Calculated properties

Within RPBE, RhAl (CsCl prototype), Σ3 (111)[1-10] symmetric tilt GB, B interstitial (solute concentration at the boundary of 1 atom/0.61 nm²) (remark: not checked against measurements) is found to have a segregation energy from an interstitial site in bulk RhAl (negative if bound) (most stable site) of -3.02 eV.